Calculated properties

bare Ta(110), reaction Ru(EtCp)2 → Ru(EtCp)* + EtCp* (Ru(EtCp)2 = bis(ethylcyclopentadienyl)ruthenium), 1.23 nm² cell by RPBE//r2SCAN+rVV10 (remark: r2SCAN+rVV10 missed its lab check on barriers; a higher saddle may lie on the way) -> ΔE<sub>TS</sub> (vs. separated reactants) -0.93 eV
Si(100)-2×1 fully covered by H–Si–Si–NH<sub>2</sub> dimers with the same orientation along the row, reaction Si-H* + Ru(tmm)(CO)3 → Si-Ru(CO)3(tmm·H)* (Ru(tmm)(CO)3 = tricarbonyl(trimethylenemethane)ruthenium) at a full inhibitor layer of butanethiol (bound by BuSH + NH2* → C4H9S* + NH3; 3.4 per nm²), less one molecule per cell,, lateral cell area: 1.18 nm² by rev-vdW-DF2//r2SCAN+rVV10 (remark: not checked against measurements; its electronic state is in doubt) -> ΔE<sub>TS</sub> (vs. separated reactants) 1.16 eV, activation barrier from the adsorbed state 1.70 eV, E<sub>TS</sub>(inhibited) − E<sub>TS</sub>(uninhibited), each at its best site -0.08 eV
Cl/NH-terminated β-Si<sub>3</sub>N<sub>4</sub>(0001) (6.0 Cl nm⁻², 6.0 NH nm⁻²), reaction Cl* + MoF6 → F* + MoF5Cl, lateral cell area: 1.50 nm² by HSE06-D3(BJ)//r2SCAN+rVV10 with a ωB97M-V cluster correction (remark: r2SCAN+rVV10 missed its lab check on barriers) -> ΔE<sub>TS</sub> (vs. separated reactants) 1.54 eV
bare Cu(111), reaction [C3H3N2]* + Ru(tmm)(CO)3 → [C3H3N2]Ru(tmm)(CO)2* + CO (Ru(tmm)(CO)3 = tricarbonyl(trimethylenemethane)ruthenium) at a full inhibitor layer of imidazole (bound by imidazole → C3H3N2* + ½ H2; 6.1 per nm²), 1.48 nm² cell by r2SCAN+rVV10 (remark: not checked against measurements; from a constrained structure, not a true saddle) -> ΔE<sub>TS</sub> (vs. separated reactants) 2.89 eV, activation barrier from the adsorbed state 3.34 eV
clean W(110), reaction [C4H9S]* + WF6 → F* + [C4H9S]WF5* at a full inhibitor layer of butanethiol (bound by BuSH → C4H9S* + ½ H2; 6.1 per nm²), lateral cell area: 1.48 nm² by r2SCAN+rVV10 (remark: not checked against measurements; a higher saddle may lie on the way; an inhibitor lifts off the surface, over an unknown barrier; includes a rearrangement of the surface; the top may be a constrained point on the way into the layer) -> ΔE<sub>TS</sub> (vs. separated reactants) 0.71 eV
native oxide of Co metal (wurtzite CoO(0001) model, 5.7 bridging OH groups per nm²), reaction MoCl5 → MoCl4* + Cl* at a full inhibitor layer of 3-hexyne (bound by hexyne + H* → C6H11*; 2.8 per nm²), lateral cell area: 1.40 nm² by HSE06-D3(BJ)//r2SCAN+rVV10 (remark: not checked against measurements; from a constrained structure, not a true saddle; its electronic state is in doubt) -> ΔE<sub>TS</sub> (vs. separated reactants) 0.69 eV, E<sub>TS</sub>(inhibited) − E<sub>TS</sub>(uninhibited), each at its best site 4.92 eV
clean Ru(0001), reaction Ru(EtCp)2 → C14H17Ru* + H* (by C-H scission; Ru(EtCp)2 = bis(ethylcyclopentadienyl)ruthenium) at a full inhibitor layer of p-toluidine (bound by toluidine → C7H8N* + ½ H2; 1.9 per nm²), less one molecule per cell,, lateral cell area: 1.57 nm² by optB88-vdW//r2SCAN+rVV10 (remark: not checked against measurements; a higher saddle may lie on the way) -> ΔE<sub>TS</sub> (vs. separated reactants) -0.78 eV, activation barrier from the adsorbed state 1.15 eV, E<sub>TS</sub>(inhibited) − E<sub>TS</sub>(uninhibited), each at its best site 0.90 eV
hydroxylated monoclinic ZrO<sub>2</sub>(-111) with 4.5 bridging OH nm⁻², reaction Ru(acac)3 → RuC15H21O6* (in which its C bonds to the surface's O; Ru(acac)3 = tris(acetylacetonato)ruthenium), lateral cell area: 1.33 nm² by r2SCAN+rVV10 (remark: this method missed its lab check on barriers; crowded by its periodic images) -> ΔE<sub>TS</sub> (vs. separated reactants) -0.80 eV